Simulation summary

Formula  Symmetry  Case  Method  Remark  Result
bixbyite In2O3  No. 206  Fe substitutional on In, charge 0, spin 5/2, on the In site with 6 O at a mean 2.19 Å, about C2 symmetry, nucleus: O with 1 Fe at 2.02 Å and 3 In at 2.21 to 2.24 Å, 2.02 Å from the atom with the most spin, mean of 2 alike  DFT-HSE06  -  ¹⁷O A_iso -11.6 MHz; A_dip(¹⁷O) (A∥ = A_iso + 2A_dip) -2.54 MHz; nuclear quadrupole coupling constant of ¹⁷O 1.66 MHz; electric field gradient asymmetry parameter 0.11; Voronoi spin population of the atom 0.118 electrons; integrated s spin density inside the atomic PAW sphere 0.007 electrons
the reaction TiCl* + H* → Ti* + HCl* on Si-terminated C54-TiSi2(111)  -  -  optB88-vdW//rev-vdW-DF2  this method puts whole depositions too far uphill  energy of reaction with all species adsorbed separately 2.22 eV